Computed values

MACE-MPA-0 (machine-learned potential) gives WNb6 (Fmmm) (uniaxial ε_[100] = +2.4%, ε⊥ = 0) a strain energy Es of 9.399 meV atom⁻¹ and a uniaxial stress (tension positive) of 6.795 GPa.